| crystal | case | theory | remark | (+5/+4) charge transition level above the a-InGaZn4O7 VBM [eV] |
|---|---|---|---|---|
| W on Zn's site with added H near the interface of amorphous Al2O3 on amorphous InGaZn4O7 | 2.7 Å into the amorphous InGaZn4O7 from interface 1 | HISS | one site in one model; one charge is only metastable; includes a wider rearrangement of the stack; an unsure charge correction; not checked against measurements | 5.06 |